Calculated properties

rhombohedral Ga5PAs2Sb2(11-20) surface (space group No. 160), 8.2 Å film by DFT-PBE → ionization potential 4.78 eV
rhombohedral ordered AlP0.75Sb0.25 (space group No. 160), iron-for-aluminum substitution (site 4 of 4), 1 in 16 by DFT-r2SCAN → substitution energy 1.98 eV
MgCdSSe (space group P3m1), (11-20) surface, 8.3 Å film by DFT-PBEsol → electron affinity 3.97 eV
tetragonal SnMg2SiN4 (space group No. 82) by DFT-HSE06 → calculated widest gap near the Fermi level 3.433 eV, calculated gap between filled and empty levels 3.433 eV